LAK on r2SCAN geometries run on low-density non-crystalline InGaZnO₄ (mass density 5.24 g/cm³), In atom (neighbours O at 2.13, 2.14, 2.15 and 2.33 Å; nearest metal Ga at 3.05 Å; 3.02 Å from the defect) with the most spin in its sphere at an O vacancy holding two H (charge +1; as one H on metal and a hydroxyl; the missing O was bonded to 1 In, 1 Ga and 1 Zn; nearest metals Ga at 1.7 Å, Zn at 2.0 Å, Zn at 2.9 Å, In at 3.0 Å and In at 3.6 Å) (remark: a learned potential made the glass) finished: s-like net spin within the atom's PAW radius = 0.166 electrons, atomic p spin population (PAW sphere) = 0.067 electrons, local d spin magnetization in the PAW sphere = -0.003 electrons